We ran DFT (r2SCAN) on V2SnO6 (space group Cm) and found that its density is 5.234 g/cm³, its mean distance to the nearest neighbour is 1.885 Å, its lattice constant a is 14.21 Å, its lattice constant b is 3.048 Å, its lattice constant c is 4.652 Å and its β of the conventional cell is 94.59 °.
When trigonal PdLiRbF6 (space group P312, #149) is calculated with DFT (PBEsol), the elastic constant C33 is 44.40 GPa, the elastic constant C44 is 13.46 GPa, the Poisson's ratio (Hill average) is 0.305, the longitudinal speed of sound in a polycrystal is 3.467 km/s, the transverse speed of sound in a polycrystal is 1.837 km/s and the elastic Debye temperature is 241.3 K.